Relaxed structures from a DFT study of Ru(C2H5)Cp(CO)2 adsorbed on Ru(10-15) precovered with 11.8 H per nm²

They can include metastable forms and reference structures, such as a clean host or a free molecule. Learned potentials proposed many of the starting structures, and made any amorphous part.

A slab (C9H30O2Ru101), relaxed in rev-vdW-DF2 with the first 50 atoms held:
142
Lattice="14.2115 0 0 -6.4626 11.9131 0 0 0 27.5" pbc="T T F"
Ru 7.378 0.919 6
Ru 6.086 3.301 6
Ru 4.793 5.684 6
Ru 3.501 8.067 6
Ru 2.208 10.449 6
Ru 0.273 0.148 6.134
Ru -1.02 2.53 6.134
Ru -2.312 4.913 6.134
Ru -3.605 7.296 6.134
Ru -4.897 9.678 6.134
Ru 4.793 1.058 6.803
Ru 3.501 3.441 6.803
Ru 2.208 5.824 6.803
Ru 0.916 8.206 6.803
Ru -0.377 10.589 6.803
Ru 11.899 0.287 6.937
Ru 10.607 2.67 6.937
Ru 9.314 5.053 6.937
Ru 8.022 7.435 6.937
Ru 6.729 9.818 6.937
Ru 2.208 1.198 7.607
Ru 0.916 3.581 7.607
Ru -0.377 5.963 7.607
Ru -1.669 8.346 7.607
Ru -2.962 10.729 7.607
Ru 9.314 0.427 7.741
Ru 8.022 2.81 7.741
Ru 6.729 5.192 7.741
Ru 5.437 7.575 7.741
Ru 4.144 9.957 7.741
Ru -0.377 1.338 8.41
Ru -1.669 3.72 8.41
Ru -2.962 6.103 8.41
Ru -4.254 8.485 8.41
Ru -5.547 10.868 8.41
Ru 6.729 0.567 8.544
Ru 5.437 2.949 8.544
Ru 4.144 5.332 8.544
Ru 2.852 7.714 8.544
Ru 1.559 10.097 8.544
Ru 11.25 1.477 9.214
Ru 9.957 3.86 9.214
Ru 8.665 6.242 9.214
Ru 7.372 8.625 9.214
Ru 6.08 11.008 9.214
Ru 4.144 0.706 9.348
Ru 2.852 3.089 9.348
Ru 1.559 5.471 9.348
Ru 0.267 7.854 9.348
Ru -1.026 10.237 9.348
Ru 8.665 1.618 10.019
Ru 7.376 3.999 10.011
Ru 6.079 6.385 10.01
Ru 4.78 8.763 10.011
Ru 3.493 11.144 10.02
Ru 1.572 0.824 10.142
Ru 0.272 3.221 10.123
Ru -1.031 5.611 10.112
Ru -2.328 8 10.126
Ru -3.618 10.391 10.14
Ru 6.067 1.753 10.798
Ru 4.788 4.137 10.787
Ru 3.488 6.509 10.771
Ru 2.187 8.893 10.768
Ru 0.895 11.293 10.778
Ru 9.284 8.128 10.922
Ru 7.987 10.511 10.909
Ru 13.171 0.963 10.951
Ru 11.88 3.353 10.967
Ru 10.58 5.739 10.958
Ru 3.482 1.9 11.627
Ru 2.186 4.267 11.6
Ru 0.894 6.654 11.587
Ru -0.411 9.035 11.607
Ru -1.686 11.41 11.623
Ru 10.568 1.102 11.74
Ru 9.254 3.484 11.724
Ru 7.956 5.867 11.722
Ru 6.679 8.254 11.731
Ru 5.403 10.631 11.74
Ru 0.906 2.037 12.333
Ru -3.015 9.169 12.339
Ru -0.39 4.418 12.371
Ru -1.699 6.805 12.39
Ru 7.946 1.214 12.511
Ru 6.657 3.625 12.481
Ru 5.399 6.002 12.479
Ru 4.069 8.39 12.497
Ru 2.765 10.734 12.508
Ru -4.242 11.566 12.536
H -0.157 7.721 13.034
H 1.297 5.243 13.067
Ru 9.979 6.936 13.142
Ru 8.675 9.319 13.11
H 9.547 0.535 13.207
Ru 12.616 2.237 13.152
Ru 11.294 4.566 13.192
Ru 7.459 11.803 13.229
Ru 5.46 1.412 13.283
Ru 4.169 3.807 13.258
Ru 2.878 6.185 13.338
Ru 1.553 8.567 13.309
H 4.342 10.069 13.256
Ru 0.284 10.91 13.261
H 11.156 1.347 13.431
H 9.75 3.727 13.434
H 8.4 6.143 13.431
H 7.064 8.522 13.432
H 5.931 11.004 13.417
H -0.073 3.079 13.633
H -2.682 7.797 13.642
H -1.377 5.426 13.667
H 4.411 7.052 13.827
H 6.97 0.655 14.104
H 5.646 3.11 14.115
C 3.067 0.083 14.313
H 11.662 3.226 14.332
H 10.353 5.62 14.316
H 3.413 4.945 14.48
H 2.059 7.295 14.493
H 0.9 9.712 14.505
O 4.111 0.586 14.717
H 2.146 2.571 14.799
H 9.021 7.814 14.928
C 13.602 0.212 15.095
Ru -4.963 11.192 15.188
C 9.097 8.838 15.385
H -2.876 9.134 15.539
H 0.539 2.682 15.56
C 1.596 2.459 15.755
C -3.869 9.388 15.905
O 12.966 0.499 16.045
H 6.984 9.24 16.048
C 8.048 9.419 16.19
C 1.792 1.103 16.392
H 1.977 3.251 16.425
H 2.822 1.004 16.756
C -4.157 10.236 17.007
H 1.097 0.989 17.235
C 8.624 10.276 17.158
H -3.43 10.756 17.624
H 8.07 10.863 17.887

A slab (C9H30O2Ru101), relaxed in rev-vdW-DF2 with the first 50 atoms held:
142
Lattice="14.2115 0 0 -6.4626 11.9131 0 0 0 27.5" pbc="T T F"
Ru 7.378 0.919 6
Ru 6.086 3.301 6
Ru 4.793 5.684 6
Ru 3.501 8.067 6
Ru 2.208 10.449 6
Ru 0.273 0.148 6.134
Ru -1.02 2.53 6.134
Ru -2.312 4.913 6.134
Ru -3.605 7.296 6.134
Ru -4.897 9.678 6.134
Ru 4.793 1.058 6.803
Ru 3.501 3.441 6.803
Ru 2.208 5.824 6.803
Ru 0.916 8.206 6.803
Ru -0.377 10.589 6.803
Ru 11.899 0.287 6.937
Ru 10.607 2.67 6.937
Ru 9.314 5.053 6.937
Ru 8.022 7.435 6.937
Ru 6.729 9.818 6.937
Ru 2.208 1.198 7.607
Ru 0.916 3.581 7.607
Ru -0.377 5.963 7.607
Ru -1.669 8.346 7.607
Ru -2.962 10.729 7.607
Ru 9.314 0.427 7.741
Ru 8.022 2.81 7.741
Ru 6.729 5.192 7.741
Ru 5.437 7.575 7.741
Ru 4.144 9.957 7.741
Ru -0.377 1.338 8.41
Ru -1.669 3.72 8.41
Ru -2.962 6.103 8.41
Ru -4.254 8.485 8.41
Ru -5.547 10.868 8.41
Ru 6.729 0.567 8.544
Ru 5.437 2.949 8.544
Ru 4.144 5.332 8.544
Ru 2.852 7.714 8.544
Ru 1.559 10.097 8.544
Ru 11.25 1.477 9.214
Ru 9.957 3.86 9.214
Ru 8.665 6.242 9.214
Ru 7.372 8.625 9.214
Ru 6.08 11.008 9.214
Ru 4.144 0.706 9.348
Ru 2.852 3.089 9.348
Ru 1.559 5.471 9.348
Ru 0.267 7.854 9.348
Ru -1.026 10.237 9.348
Ru 8.669 1.617 10.02
Ru 7.37 3.996 10.025
Ru 6.077 6.387 10.017
Ru 4.787 8.758 10.015
Ru 3.496 11.149 10.017
Ru 1.572 0.826 10.133
Ru 0.271 3.222 10.117
Ru -1.03 5.612 10.107
Ru -2.321 8.001 10.123
Ru -3.619 10.395 10.132
Ru 6.064 1.747 10.799
Ru 4.782 4.131 10.781
Ru 3.484 6.514 10.765
Ru 2.195 8.9 10.77
Ru 0.9 11.287 10.773
Ru 13.172 0.962 10.944
Ru 9.289 8.122 10.922
Ru 7.987 10.504 10.909
Ru 11.874 3.365 10.96
Ru 10.586 5.739 10.962
Ru 3.482 1.887 11.624
Ru 2.188 4.263 11.597
Ru 0.901 6.659 11.589
Ru -0.401 9.04 11.601
Ru -1.686 11.411 11.617
Ru 10.591 1.112 11.731
Ru 9.277 3.489 11.741
Ru 7.979 5.888 11.742
Ru 6.723 8.283 11.733
Ru 5.408 10.648 11.752
Ru 0.889 2.046 12.325
Ru -3.011 9.189 12.328
Ru -0.367 4.391 12.378
Ru -1.662 6.82 12.381
Ru 7.965 1.203 12.539
Ru 6.63 3.611 12.545
Ru 5.369 6.018 12.504
Ru 4.088 8.37 12.504
Ru 2.794 10.767 12.498
Ru -4.251 11.565 12.52
H 1.221 5.22 13.031
H -0.138 7.737 13.049
Ru 12.576 2.228 13.114
Ru 10.042 6.977 13.143
Ru 8.689 9.326 13.118
H 9.634 0.592 13.246
H 8.252 2.94 13.194
Ru 11.34 4.591 13.197
H 6.948 5.316 13.22
H 4.348 10.053 13.24
Ru 7.432 11.812 13.223
Ru 5.443 1.382 13.292
Ru 4.126 3.811 13.263
Ru 2.875 6.178 13.297
H 5.725 7.732 13.252
Ru 1.582 8.567 13.301
Ru 0.293 10.909 13.255
H 9.806 3.846 13.433
H 8.513 6.221 13.438
H 5.886 11.06 13.44
H -0.045 3.088 13.623
H -1.331 5.431 13.676
H -2.643 7.823 13.657
H 6.972 0.629 14.112
H 5.597 3.086 14.117
C 3.054 0.022 14.312
H 11.559 3.204 14.292
H 10.391 5.654 14.315
H 3.632 5.086 14.481
H 2.323 7.421 14.486
H 0.989 9.757 14.491
O 4.114 0.497 14.71
H 2.355 2.556 14.787
H 8.736 7.892 14.877
C 13.626 0.346 15.072
Ru -5.022 11.211 15.195
C 8.87 8.883 15.392
H 0.729 2.772 15.481
H -3.094 9 15.621
C 1.761 2.483 15.723
O 13.01 0.748 15.996
C -4.074 9.332 15.956
H 6.772 9.44 15.985
C 7.841 9.541 16.16
C 1.846 1.12 16.369
H 2.161 3.253 16.407
H 2.859 0.95 16.758
C -4.335 10.206 17.043
C 8.45 10.359 17.144
H 1.125 1.063 17.196
H -3.591 10.675 17.681
H 7.92 10.987 17.855

A slab (C9H30O2Ru101), relaxed in rev-vdW-DF2 with the first 50 atoms held:
142
Lattice="14.2115 0 0 -6.4626 11.9131 0 0 0 27.5" pbc="T T F"
Ru 7.378 0.919 6
Ru 6.086 3.301 6
Ru 4.793 5.684 6
Ru 3.501 8.067 6
Ru 2.208 10.449 6
Ru 0.273 0.148 6.134
Ru -1.02 2.53 6.134
Ru -2.312 4.913 6.134
Ru -3.605 7.296 6.134
Ru -4.897 9.678 6.134
Ru 4.793 1.058 6.803
Ru 3.501 3.441 6.803
Ru 2.208 5.824 6.803
Ru 0.916 8.206 6.803
Ru -0.377 10.589 6.803
Ru 11.899 0.287 6.937
Ru 10.607 2.67 6.937
Ru 9.314 5.053 6.937
Ru 8.022 7.435 6.937
Ru 6.729 9.818 6.937
Ru 2.208 1.198 7.607
Ru 0.916 3.581 7.607
Ru -0.377 5.963 7.607
Ru -1.669 8.346 7.607
Ru -2.962 10.729 7.607
Ru 9.314 0.427 7.741
Ru 8.022 2.81 7.741
Ru 6.729 5.192 7.741
Ru 5.437 7.575 7.741
Ru 4.144 9.957 7.741
Ru -0.377 1.338 8.41
Ru -1.669 3.72 8.41
Ru -2.962 6.103 8.41
Ru -4.254 8.485 8.41
Ru -5.547 10.868 8.41
Ru 6.729 0.567 8.544
Ru 5.437 2.949 8.544
Ru 4.144 5.332 8.544
Ru 2.852 7.714 8.544
Ru 1.559 10.097 8.544
Ru 11.25 1.477 9.214
Ru 9.957 3.86 9.214
Ru 8.665 6.242 9.214
Ru 7.372 8.625 9.214
Ru 6.08 11.008 9.214
Ru 4.144 0.706 9.348
Ru 2.852 3.089 9.348
Ru 1.559 5.471 9.348
Ru 0.267 7.854 9.348
Ru -1.026 10.237 9.348
Ru 8.665 1.615 10.03
Ru 7.375 3.999 10.018
Ru 6.08 6.383 10.009
Ru 4.781 8.759 10.006
Ru 3.492 11.146 10.015
Ru 1.563 0.828 10.149
Ru 0.273 3.219 10.123
Ru -1.03 5.609 10.117
Ru -2.329 8 10.129
Ru -3.625 10.39 10.141
Ru 6.063 1.75 10.805
Ru 4.781 4.14 10.773
Ru 3.494 6.519 10.778
Ru 2.192 8.893 10.768
Ru 0.904 11.282 10.789
Ru 13.168 0.961 10.945
Ru 9.281 8.122 10.923
Ru 7.982 10.497 10.907
Ru 11.879 3.358 10.961
Ru 10.58 5.739 10.954
Ru 3.484 1.892 11.626
Ru 2.176 4.264 11.603
Ru 0.898 6.662 11.591
Ru -0.397 9.019 11.6
Ru -1.704 11.424 11.615
Ru 9.273 3.49 11.745
Ru 7.956 5.873 11.728
Ru 6.673 8.255 11.735
Ru 5.385 10.621 11.713
Ru 10.586 1.09 11.752
Ru 0.867 2.038 12.342
Ru -0.376 4.389 12.349
Ru -1.686 6.809 12.386
Ru -3.028 9.166 12.363
Ru 7.943 1.2 12.546
Ru 6.634 3.626 12.509
Ru 5.407 5.994 12.477
Ru 4.08 8.404 12.485
Ru 2.796 10.735 12.482
Ru -4.287 11.577 12.534
H -0.115 7.656 13.034
H -1.499 10.183 13.038
Ru 12.633 2.255 13.117
H 1.324 5.197 13.077
Ru 9.989 6.925 13.135
Ru 8.66 9.329 13.111
H 9.554 0.541 13.216
H 8.253 2.943 13.187
Ru 4.16 3.803 13.247
Ru 11.365 4.586 13.198
Ru 7.376 11.775 13.215
Ru 5.436 1.41 13.299
Ru 2.889 6.181 13.339
Ru 1.587 8.571 13.303
Ru 0.301 10.91 13.273
H 11.172 1.344 13.445
H 9.869 3.751 13.429
H 8.411 6.138 13.441
H 7.063 8.505 13.441
H 5.825 10.886 13.411
H -1.33 5.43 13.687
H -2.695 7.802 13.654
H 4.415 7.048 13.813
H 6.962 0.625 14.124
H 5.625 3.125 14.125
C 3.011 0.112 14.289
H 10.382 5.609 14.311
H 1.854 2.534 14.414
H 11.757 3.289 14.353
H 3.428 4.948 14.483
H 2.1 7.313 14.495
H 1.062 9.782 14.496
O 4.054 0.602 14.709
H 9.006 7.95 14.998
C 13.503 0.162 15.08
H 0.233 2.651 15.183
Ru -5.032 11.234 15.184
C 1.307 2.519 15.391
C 9.108 8.926 15.521
H -2.87 9.255 15.549
H 1.644 3.432 15.915
O 12.846 0.428 16.021
C -3.849 9.508 15.953
C 1.601 1.271 16.188
H 7.016 9.33 16.24
C 8.082 9.528 16.33
H 2.634 1.292 16.56
H 0.912 1.211 17.042
C -4.105 10.423 17.013
C -5.526 10.447 17.228
H -3.359 10.998 17.555
H 8.154 11.064 17.948

A slab (C9H30O2Ru101), relaxed in rev-vdW-DF2 with the first 50 atoms held:
142
Lattice="14.2115 0 0 -6.4626 11.9131 0 0 0 27.5" pbc="T T F"
Ru 7.378 0.919 6
Ru 6.086 3.301 6
Ru 4.793 5.684 6
Ru 3.501 8.067 6
Ru 2.208 10.449 6
Ru 0.273 0.148 6.134
Ru -1.02 2.53 6.134
Ru -2.312 4.913 6.134
Ru -3.605 7.296 6.134
Ru -4.897 9.678 6.134
Ru 4.793 1.058 6.803
Ru 3.501 3.441 6.803
Ru 2.208 5.824 6.803
Ru 0.916 8.206 6.803
Ru -0.377 10.589 6.803
Ru 11.899 0.287 6.937
Ru 10.607 2.67 6.937
Ru 9.314 5.053 6.937
Ru 8.022 7.435 6.937
Ru 6.729 9.818 6.937
Ru 2.208 1.198 7.607
Ru 0.916 3.581 7.607
Ru -0.377 5.963 7.607
Ru -1.669 8.346 7.607
Ru -2.962 10.729 7.607
Ru 9.314 0.427 7.741
Ru 8.022 2.81 7.741
Ru 6.729 5.192 7.741
Ru 5.437 7.575 7.741
Ru 4.144 9.957 7.741
Ru -0.377 1.338 8.41
Ru -1.669 3.72 8.41
Ru -2.962 6.103 8.41
Ru -4.254 8.485 8.41
Ru -5.547 10.868 8.41
Ru 6.729 0.567 8.544
Ru 5.437 2.949 8.544
Ru 4.144 5.332 8.544
Ru 2.852 7.714 8.544
Ru 1.559 10.097 8.544
Ru 11.25 1.477 9.214
Ru 9.957 3.86 9.214
Ru 8.665 6.242 9.214
Ru 7.372 8.625 9.214
Ru 6.08 11.008 9.214
Ru 4.144 0.706 9.348
Ru 2.852 3.089 9.348
Ru 1.559 5.471 9.348
Ru 0.267 7.854 9.348
Ru -1.026 10.237 9.348
Ru 8.667 1.618 10.018
Ru 7.371 4.002 10.021
Ru 6.081 6.38 10.021
Ru 4.789 8.766 10.018
Ru 3.496 11.149 10.02
Ru 1.564 0.846 10.119
Ru 0.27 3.23 10.12
Ru -1.024 5.616 10.117
Ru -2.319 7.992 10.111
Ru -3.603 10.373 10.117
Ru 6.067 1.75 10.767
Ru 4.772 4.132 10.767
Ru 3.481 6.515 10.767
Ru 2.188 8.897 10.769
Ru 0.895 11.28 10.769
Ru 11.879 3.36 10.948
Ru 10.581 5.739 10.939
Ru 9.286 8.126 10.94
Ru 8.001 10.511 10.947
Ru 13.173 0.979 10.951
Ru 3.486 1.894 11.62
Ru 2.196 4.276 11.62
Ru 0.908 6.655 11.62
Ru -0.379 9.048 11.636
Ru -1.683 11.43 11.622
Ru 10.584 1.119 11.731
Ru 9.285 3.499 11.732
Ru 8.001 5.882 11.725
Ru 6.703 8.257 11.73
Ru 5.416 10.646 11.73
Ru 0.89 2.026 12.377
Ru -0.397 4.413 12.377
Ru -1.727 6.771 12.376
Ru -3.021 9.16 12.375
Ru -4.275 11.558 12.377
Ru 7.962 1.237 12.509
Ru 6.666 3.619 12.511
Ru 5.377 5.997 12.511
Ru 4.084 8.384 12.509
Ru 2.797 10.77 12.507
Ru 12.571 2.196 13.148
Ru 11.271 4.589 13.144
Ru 9.985 6.962 13.147
H -1.376 8.502 13.097
Ru 8.699 9.326 13.142
Ru 7.399 11.726 13.147
H 9.59 0.591 13.236
H 8.293 2.96 13.246
H 6.999 5.34 13.243
H 5.718 7.718 13.231
H 4.431 10.105 13.23
Ru 5.444 1.411 13.285
Ru 4.149 3.792 13.284
Ru 2.857 6.175 13.286
Ru 1.591 8.557 13.292
Ru 0.287 10.963 13.293
H 1.286 0.682 13.643
H -0.022 3.082 13.645
H -1.345 5.462 13.67
H -3.909 10.194 13.669
H 7.444 10.207 14.117
H 12.658 0.702 14.168
H 11.366 3.079 14.164
H 10.102 5.48 14.193
H 8.808 7.857 14.195
H 6.06 0.218 14.484
H 4.74 2.571 14.469
H 3.452 4.957 14.471
H 2.189 7.346 14.486
H 0.967 9.771 14.47
H 4.369 11.39 15.087
H 4.689 8.617 15.509
H 6.45 8.527 15.69
H 5.445 7.101 16.035
C 5.497 8.204 16.137
C 4.074 11.549 16.12
H 11.532 1.592 16.623
H 2.802 9.761 16.569
C 10.906 0.76 16.937
C 3.237 10.702 16.9
O 8.166 10.921 16.887
C 7.071 10.849 17.266
C 5.375 8.623 17.592
Ru 5.315 10.772 17.873
H 4.439 8.253 18.038
C 10.31 0.59 18.213
H 6.203 8.198 18.177
C 3.103 11.272 18.197
H 2.518 10.867 19.018
H 10.4 1.269 19.057
C 5.916 10.473 19.607
O 6.275 10.3 20.696

A slab (C9H30O2Ru101), relaxed in rev-vdW-DF2 with the first 50 atoms held:
142
Lattice="14.2115 0 0 -6.4626 11.9131 0 0 0 27.5" pbc="T T F"
Ru 7.378 0.919 6
Ru 6.086 3.301 6
Ru 4.793 5.684 6
Ru 3.501 8.067 6
Ru 2.208 10.449 6
Ru 0.273 0.148 6.134
Ru -1.02 2.53 6.134
Ru -2.312 4.913 6.134
Ru -3.605 7.296 6.134
Ru -4.897 9.678 6.134
Ru 4.793 1.058 6.803
Ru 3.501 3.441 6.803
Ru 2.208 5.824 6.803
Ru 0.916 8.206 6.803
Ru -0.377 10.589 6.803
Ru 11.899 0.287 6.937
Ru 10.607 2.67 6.937
Ru 9.314 5.053 6.937
Ru 8.022 7.435 6.937
Ru 6.729 9.818 6.937
Ru 2.208 1.198 7.607
Ru 0.916 3.581 7.607
Ru -0.377 5.963 7.607
Ru -1.669 8.346 7.607
Ru -2.962 10.729 7.607
Ru 9.314 0.427 7.741
Ru 8.022 2.81 7.741
Ru 6.729 5.192 7.741
Ru 5.437 7.575 7.741
Ru 4.144 9.957 7.741
Ru -0.377 1.338 8.41
Ru -1.669 3.72 8.41
Ru -2.962 6.103 8.41
Ru -4.254 8.485 8.41
Ru -5.547 10.868 8.41
Ru 6.729 0.567 8.544
Ru 5.437 2.949 8.544
Ru 4.144 5.332 8.544
Ru 2.852 7.714 8.544
Ru 1.559 10.097 8.544
Ru 11.25 1.477 9.214
Ru 9.957 3.86 9.214
Ru 8.665 6.242 9.214
Ru 7.372 8.625 9.214
Ru 6.08 11.008 9.214
Ru 4.144 0.706 9.348
Ru 2.852 3.089 9.348
Ru 1.559 5.471 9.348
Ru 0.267 7.854 9.348
Ru -1.026 10.237 9.348
Ru 8.664 1.617 10.028
Ru 7.373 3.998 10.018
Ru 6.08 6.383 10.01
Ru 4.78 8.764 10.006
Ru 3.494 11.143 10.016
Ru 1.568 0.823 10.141
Ru 0.273 3.218 10.124
Ru -1.03 5.612 10.112
Ru -2.327 8.002 10.126
Ru -3.621 10.391 10.139
Ru 6.065 1.75 10.803
Ru 4.78 4.137 10.777
Ru 3.493 6.521 10.779
Ru 2.189 8.894 10.766
Ru 0.903 11.284 10.782
Ru 13.168 0.963 10.948
Ru 9.284 8.124 10.921
Ru 7.983 10.503 10.905
Ru 11.88 3.356 10.97
Ru 10.583 5.738 10.958
Ru 3.476 1.894 11.626
Ru 2.185 4.269 11.597
Ru 0.899 6.656 11.589
Ru -0.407 9.035 11.606
Ru -1.694 11.41 11.622
Ru 10.574 1.086 11.745
Ru 9.267 3.493 11.747
Ru 7.954 5.875 11.725
Ru 6.673 8.258 11.73
Ru 5.39 10.625 11.723
Ru 0.895 2.022 12.335
Ru -3.02 9.173 12.338
Ru -0.372 4.416 12.366
Ru -1.688 6.825 12.385
Ru 7.936 1.197 12.547
Ru 6.631 3.626 12.509
Ru 5.404 5.995 12.479
Ru 4.078 8.41 12.484
Ru 2.786 10.735 12.483
Ru -4.272 11.566 12.54
H -0.157 7.739 13.04
H 1.305 5.254 13.067
Ru 9.988 6.937 13.138
Ru 8.669 9.315 13.109
H 9.547 0.537 13.216
Ru 12.613 2.241 13.152
H 8.255 2.935 13.188
Ru 11.351 4.603 13.196
Ru 7.402 11.778 13.223
Ru 5.43 1.394 13.291
Ru 4.153 3.802 13.252
Ru 2.89 6.191 13.338
Ru 1.577 8.575 13.303
Ru 0.277 10.91 13.257
H 11.154 1.354 13.438
H 9.851 3.786 13.432
H 8.411 6.146 13.434
H 7.054 8.521 13.431
H 5.835 10.92 13.423
H -0.074 3.078 13.63
H -2.683 7.807 13.643
H -1.333 5.452 13.682
H 4.426 7.053 13.811
H 6.958 0.635 14.117
H 5.62 3.118 14.118
C 3.03 0.084 14.308
H 11.67 3.25 14.329
H 10.377 5.622 14.317
H 3.414 4.95 14.481
H 2.096 7.319 14.495
H 0.995 9.758 14.491
O 4.074 0.58 14.72
H 2.122 2.583 14.792
H 8.979 7.844 14.928
C 13.602 0.216 15.104
Ru -5.01 11.2 15.197
C 9.066 8.853 15.41
H -2.907 9.145 15.534
H 0.516 2.704 15.556
C 1.572 2.475 15.749
C -3.895 9.4 15.913
O 12.953 0.537 16.036
H 6.96 9.265 16.088
C 8.026 9.441 16.219
C 1.763 1.121 16.387
H 1.959 3.267 16.417
H 2.794 1.016 16.746
C -4.17 10.258 17.01
H 1.072 1.013 17.234
C 8.613 10.303 17.178
H -3.434 10.784 17.611
H 8.07 10.893 17.911
